Relaxed structures from a DFT study of interstitial F at the (112)[1-10] symmetric tilt grain boundary in θ-CuAl2

They can include metastable forms and reference structures, such as a clean host or a free molecule. Learned potentials proposed many of the starting structures, and made any amorphous part.

A bicrystal and its third vector (Al92Cu46F), relaxed in r2SCAN:
139
Lattice="8.4873 4.8752 0.0007 0 9.7504 -0.01 0.0161 -0.0247 24.2519" pbc="T T T"
Cu 2.202 10.493 0.028
Al 5.259 6.208 0.238
Cu 5.402 8.649 0.219
Al 5.382 11.347 0.301
Al 1.021 3.464 0.851
Al 1.048 8.433 1.068
Cu 7.333 7.245 1.543
Cu 3.24 2.311 1.645
Cu 3.239 7.179 1.644
Cu 7.444 12.091 1.56
Al 6.686 4.674 1.798
Al 3.838 9.615 1.827
Al 6.836 9.653 1.846
Al 3.94 4.646 1.856
Al 1.087 1.117 2.41
Al 1.132 5.883 2.402
Al 5.322 7.295 3.09
Al 5.349 12.13 3.075
Cu 7.449 6.039 3.74
Al 2.429 3.537 3.834
Cu 3.233 6.001 3.821
Al 2.45 8.406 3.835
Al 8.255 8.43 3.796
Cu 3.228 10.892 3.831
Cu 7.489 10.931 3.796
Al 8.256 13.33 3.779
Al 5.361 4.739 4.482
Al 5.341 9.621 4.479
Al 1.091 1.247 5.195
Al 1.117 6.078 5.226
Al 6.69 7.299 5.828
Al 3.999 2.392 5.884
Cu 3.241 4.809 5.928
Cu 7.492 4.838 5.868
Al 3.991 7.249 5.913
Cu 3.212 9.689 5.925
Cu 7.458 9.715 5.871
Al 6.7 12.159 5.88
Al 1.1 3.597 6.536
Al 1.105 8.401 6.51
Al 5.346 4.873 7.322
Al 5.37 9.761 7.329
Al 8.269 10.957 7.92
Al 2.486 6.023 8.028
Al 7.872 6.116 7.957
Cu 3.246 8.444 8.042
Cu 7.502 8.521 7.994
Al 2.832 10.928 8.033
Cu 7.471 13.341 7.995
Cu 3.198 3.609 8.058
F 1.092 1.027 8.418
Al 5.342 7.222 8.689
Al 5.377 12.128 8.706
Al 1.102 8.129 9.272
Al 1.081 3.784 9.475
Al 6.756 9.848 9.902
Al 6.727 4.866 9.978
Al 3.916 9.641 10.14
Cu 3.223 2.352 10.225
Al 3.886 4.754 10.176
Cu 3.237 7.193 10.224
Cu 7.411 7.339 10.234
Cu 7.432 12.212 10.344
Al 1.075 6.074 11.093
Al 1.178 1.488 11.334
Al 5.4 6.556 11.502
Al 5.264 11.563 11.475
Al 0.329 8.788 11.852
Al 8.374 8.709 12.016
Cu 5.86 9.057 11.995
Cu 6.399 4.054 12.26
Cu 3.176 5.917 12.435
Al 3.249 8.355 12.412
Al 3.16 3.263 12.487
Al 7.446 11.106 13.049
Al 7.445 6.123 13.349
Cu 1.063 2.497 13.739
Cu 1.165 7.343 13.673
Cu 5.27 7.398 13.809
Cu 5.268 12.258 13.829
Al 1.638 4.933 13.986
Al 4.717 4.949 14.024
Al 1.832 9.899 13.987
Al 4.57 9.923 14.026
Al 7.367 8.711 14.609
Al 7.442 13.433 14.603
Al 3.183 7.27 15.246
Al 3.171 2.443 15.268
Cu 1.067 8.52 15.916
Al 0.262 1.242 15.967
Cu 1.031 3.649 15.966
Cu 5.296 3.671 16.023
Al 0.266 6.142 15.966
Al 6.073 6.171 16.022
Cu 5.275 8.563 15.996
Al 6.091 11.031 16.009
Al 3.166 4.962 16.648
Al 3.159 9.828 16.64
Al 7.399 8.477 17.419
Al 7.421 13.34 17.409
Cu 1.045 4.849 18.048
Al 1.805 7.286 18.039
Cu 1.041 9.721 18.025
Al 1.807 2.409 18.052
Cu 5.288 4.876 18.091
Al 4.512 7.318 18.084
Cu 5.285 9.759 18.091
Al 4.517 12.192 18.089
Al 7.417 6.122 18.706
Al 7.414 10.994 18.715
Al 3.164 4.793 19.48
Al 3.159 9.663 19.466
Cu 1.037 1.171 20.131
Al 0.238 3.553 20.108
Cu 1.037 6.054 20.129
Al 0.25 8.436 20.111
Al 6.073 3.618 20.168
Cu 5.291 6.086 20.17
Al 6.061 8.503 20.179
Cu 5.289 10.948 20.186
Al 3.159 2.437 20.805
Al 3.164 7.324 20.802
Al 7.416 5.882 21.495
Al 7.429 10.871 21.516
Al 1.757 4.692 22.025
Al 1.786 9.6 22.041
Al 4.579 4.874 22.201
Cu 5.314 7.302 22.307
Al 4.643 9.783 22.291
Cu 5.311 12.21 22.299
Cu 1.107 2.29 22.404
Cu 1.108 7.195 22.357
Al 7.47 8.426 22.928
Al 7.386 13.179 23.217
Al 3.276 2.991 23.57
Al 3.175 7.926 23.579
Al 8.289 5.801 24.03
Al 0.017 5.805 24.055
Cu 2.536 5.464 24.177
